crystal; space group; system; method; remark; result
rupture of the silicon–oxygen bond of the low-k organosilicate model compound Si(CH3)(OH)2-OSiH3 by the OH⁻ anion in an aqueous medium; -; 1 additional explicit water molecule(s), etchant 1 mol/L, associative pathway; B3LYP-D4/C-PCM; "this method missed its lab check; with so few waters the barrier may be far off"; Gibbs energy rise at 25 °C (between the two points that set ωB97M-V's barrier) 65.8 kJ/mol
low-density non-crystalline InGaZnO4 (mass density 5.53 g/cm³); -; "O atom (bonded to 3 Ga; 2.50 Å from the defect) at an O vacancy with one H 4.3 Å away (charge +1; as H on metal; the missing O was bonded to 3 Ga and 1 Zn; the metals nearest to the vacant site are Ga at 2.1 Å, Zn at 2.2 Å, Ga at 2.4 Å, Ga at 2.5 Å and Ga at 3.1 Å)"; LAK on r²SCAN geometries; "such values missed their lab check; a learned potential made the glass; the structure isn't a minimum in HSE06"; quadrupole coupling C_Q of ¹⁷O 5.12 MHz
an O vacancy near the interface of HfO2/SiO2 on Si(001); -; 1.8 Å into the amorphous HfO2 from interface 3, the second interface of SiO2 with HfO2, at a site bonded to 3 Hf; TASK; "one site in one model; shallow levels aren't counted; a lower structure may be missing"; "stable charge with the Fermi level at the VBM of Si 2 e; stable charge with the Fermi level at the CBM of Si 1 e"
OH/4H-SiC(0001) (1 ML, Si on-top sites); -; "band of the rock of CH3 bonded to Si (mixed with the Si-O stretch of OH bonded to Si; the highest in wavenumber of 3 such; 3 modes per cell) at the reacting site after the step O-H* + SiMe3(NMe2) → O-SiMe3* + HNMe2, 1.0 nm² supercell"; rev-vdW-DF2; "an idealized termination; the product may have lower forms"; harmonic wavenumber (intensity-weighted mean) 831 cm-1
a single Hf adatom at a B step (with a triangular microfacet) of Al(111); -; -; r²SCAN+rVV10; "this method missed its lab check on barriers; the adatom is metastable, as it's lower once it enters or rearranges the surface"; "hopping barrier on the upper terrace 0.232 eV; hopping barrier along the step's foot 0.214 eV; barrier for descending the step by a hop, from its upper edge 1.040 eV; Ehrlich-Schwoebel barrier by a hop (descent saddle less terrace saddle) 1.068 eV; barrier for descending the step by exchange, from its upper edge 0.037 eV; Ehrlich-Schwoebel barrier by exchange (descent saddle less terrace saddle) 0.065 eV"
polar orthorhombic (Pca21) Hf0.5Zr0.5O2 with Y on 6.25% of the cation sites and H on 3.12% of the anion sites; -; stress-free, one quasi-random Hf15Zr15Y2O62H2 cell; DFT-LDA; not checked against measurements; "Hill bulk modulus 225 GPa; Hill shear modulus 109 GPa"
interstitial H near the SiO2/4H-SiC interfaces on both polar faces (model 3); -; SiO2/4H-SiC(0001) Si-face interface 1, 1.4 Å into the amorphous SiO2, neighbours 1 C at q = +1 and 1 C at q = -1; HSE; "one site in one model; its rebonding leaves an atom further out short of a bond"; "net spin moment (charge state 0) 1 μB; length of the H atom's shortest bond, to C (charge state 0) 1.079 Å; intrinsic atomic orbital (IAO) charge of the H atom (charge state 0) 0.20 e; largest Hirshfeld spin of one atom, on Si (charge state 0) 0.55 μB"
hydroxylated h-La2O3(0001) with 10.0 OH nm⁻²; -; "Ti atom (in C4H13N2OTi; bonded to O and 2 N, and to 2 O of the surface) of the adsorbed product of the step O-Ti(NMe2)3* + H2O → O-Ti(NMe2)2(OH)* + HNMe2 (earlier: Ti(NMe2)4 binds at O-H and loses NMe2 as HNMe2), surface coverage 0.83 nm⁻²"; HSE06 ΔSCF on r²SCAN+rVV10 geometries; "its lab check passed, but had no case like this; one of several forms of this termination; the surface is metastable, as it has a lower form; its calibration, in a metal, may not carry over; the product may have lower forms; a little less sure, as it converged slowly; less sure for a transition metal in a compound"; core-level Ti 2p3/2 binding energy (from the vacuum level of the adsorbate-free surface, calibrated to one measured line) 459.95 eV
one Se atom on free-standing monolayer h-BN with a vacancy cluster of one N and its three nearest neighbours; -; -; HSE06-D3(BJ) on r²SCAN+rVV10 geometries; barely checked against measurements; binding energy (at its deepest site, against the free atom, positive if bound) 6.06 eV
Al/H co-substituted polar orthorhombic HfO2, Al at 3.12% of the cation sublattice and H at 1.56% of the anion sublattice; -; zero stress, one Hf31AlO63H SQS supercell, coherent switching, oxygen moving across the cation planes, Pbcm pathway; r²SCAN+rVV10; -; "mean travel of the anions relative to the cations 0.709 Å; effective charge of an anion over its travel -2.04 e"
reactant complex of the gas-phase abstraction Ru(Me-amd)2(CO)2 + OH → Ru(CH3NC(CH3)NCH2)(Me-amd)(CO)2 + H2O; -; "doublet; Me-amd: N,N'-dimethylacetamidinate"; r²SCAN-D4//ωB97X-D3(BJ); not checked against measurements; enthalpy at 298 K relative to the separated reactants -52.1 kJ/mol
gaseous WO2F; -; name: fluorodioxotungsten; binary-encounter-Bethe (BEB) theory on G0W0 levels//ωB97X-D3(BJ); not checked against measurements; "total electron-impact ionization cross section at 100 eV 8.56 Å²; total electron-impact ionization cross section at 200 eV 7.45 Å²; total electron-impact ionization cross section at 500 eV 4.73 Å²; total electron-impact ionization cross section at 1000 eV 2.96 Å²"
trigonal Pt2Al3; P-3m1; substrate-free layer, 0.44 nm thick, parallel to the (10-10) plane, 4 atomic layers, Al-terminated on both sides, T = 300 K, transport along [0001]; RPBE on rescaled r²SCAN geometries; not checked against measurements; "ballistic conductance per width (Fermi level shifted by -0.2 eV) 0.750 G₀/nm; ballistic conductance per width (Fermi level shifted by -0.1 eV) 0.606 G₀/nm; ballistic conductance per width (Fermi level shifted by +0.1 eV) 0.915 G₀/nm; ballistic conductance per width (Fermi level shifted by +0.2 eV) 0.887 G₀/nm"
Si substituting for Ti at the Σ3 (112)[1-10] symmetric tilt grain boundary in rock-salt TiN; -; solute concentration at the boundary of 1 atom/0.88 nm²; GGA-PBEsol; not checked against measurements; segregation energy from a substitutional site in bulk TiN (negative if bound) (most stable site) -0.78 eV
F-43m SiGe containing 7.3×10²⁰ cm⁻³ of Cd_Ge defects (3.12% of Ge sites); -; long-range-ordered alloy, regularly spaced neutral dopants, constrained to the pristine r2SCAN cell, no SO coupling; r²SCAN; not checked against measurements; "energy of the conduction valley at L relative to the band edge (undoped host) 0.421 eV; change on doping in the energy of the conduction valley at L relative to the band edge 0.012 eV"
adsorbed Ti(CH3)Cl3 splitting into adsorbed TiCl3 and adsorbed CH3 on the Al-terminated (110) facet of Al3Ti, precovered with 5.7 C2H5 nm⁻²; -; 1.4 nm² surface supercell; harmonic transition-state theory on rev-vdW-DF2; "this method missed its lab check on clean surfaces' barriers; an adsorbed state may be short-lived; the program warned about an electronic state; the layer rearranges into a higher form than its reference, and a lower one may exist; a lower path may have been missed; only an estimate, as no saddle converged; may be too fast, as any rise to the separated fragments isn't counted"; "log10 of the forward rate constant in s⁻¹ (200 °C) -8.7; log10 of the forward rate constant in s⁻¹ (300 °C) -5.0; log10 of the forward rate constant in s⁻¹ (400 °C) -2.5"